| Formula | Space group | Case | Method | Remark | Result |
|---|---|---|---|---|---|
| SnAu₅ | C2/m | - | r²SCAN | doubtful: two programs disagree under PBEsol | extinction coefficient at 589 nm 4.361; refractive index at 193 nm 1.486 |
| VNbTaN₃ | P3m1 | - | r²SCAN | doubtful: two programs disagree under PBEsol | extinction coefficient at 589 nm 1.829; extinction coefficient at 193 nm 2.334 |
| SnAu₃Ag₂ | C2 | - | r²SCAN | doubtful: two programs disagree under PBEsol | extinction coefficient at 589 nm 4.319; refractive index at 193 nm 1.297 |
| ordered Hf₀.₅Ti₀.₅N | I4₁/amd | neutral hafnium vacancy defect (Vac_Hf), 32-atom cell | r²SCAN | doubtful | extinction coefficient at 589 nm 1.807 |
| Ga₂Au₃Pd₃Sr₂ | C2/m | - | PBEsol | doubtful | extinction coefficient at 589 nm 3.500 |
| TaSn3Te6Se2 | Pm | - | rev-vdW-DF2 | - | extinction coefficient at 589 nm 2.311; refractive index at 193 nm 1.139; extinction coefficient at 193 nm 1.933 |
| BiSbOS₂ | Cmc2₁ | - | r²SCAN | doubtful: two programs disagree under PBEsol | extinction coefficient at 589 nm 0.327 |
| IrHf₂Si₂ | P4/mbm | - | r²SCAN | doubtful: two programs disagree under PBEsol | extinction coefficient at 589 nm 2.158 |
| AuV₂S₄ | Imm2 | - | r²SCAN | doubtful: two programs disagree under PBEsol | extinction coefficient at 589 nm 2.435 |
| MoW₂ZrSe₅S₃ | Pm | - | GAM | doubtful | extinction coefficient at 589 nm 0.738 |
| ordered Li₂RhAl₀.₇₅Ga₀.₂₅ | P4̄3m | - | PBEsol | doubtful | extinction coefficient at 589 nm 3.735 |
| TlHg₂CsTe₄ | I222 | - | r²SCAN | doubtful: two programs disagree under PBEsol | extinction coefficient at 589 nm 1.012 |
| cubic dipotassium hexabromoosmate | - | sulfur at the bromine position (S_Br), 16.7% S | r²SCAN | doubtful: two programs disagree under PBEsol | extinction coefficient at 589 nm 0.972 |
| Nb₂HfB₄ | Immm | - | PBEsol | doubtful: two programs disagree under PBEsol | extinction coefficient at 589 nm 2.852 |
| FeSi-type OsSi | P213 | - | PBEsol | doubtful: two programs disagree under PBEsol | extinction coefficient at 589 nm 1.923; refractive index at 193 nm 3.360 |
| NiCo₅ | Pm | - | r²SCAN | doubtful: two programs disagree under PBEsol | extinction coefficient at 589 nm 4.913; extinction coefficient at 193 nm 1.411 |